P on Al's site in InAl3P4 in P-43m was studied in r2SCAN with HSE06 band edges, where its unpaired electrons (charge +2) equals 0.00, its unpaired electrons (charge +1) equals 1, its unpaired electrons (charge 0) equals 0.00 and its unpaired electrons (charge -1) equals 1.
Within r2SCAN+rVV10 with HSE06 band edges, N_S in orthorhombic Ta2Sb2S7 in Imm2, No. 44 (4d site at (0, 0.11, 0.85)) (remark: further charges may be stable) is found to have a unpaired electrons (charge 0) of 1 and a unpaired electrons (charge -1) of 0.00.